DFT results

Within DFT-PBEsol, the (11-20) surface of CoOsF6 (space group R-3) (13.0 Å film) is found to have a vacuum work function of 6.65 eV.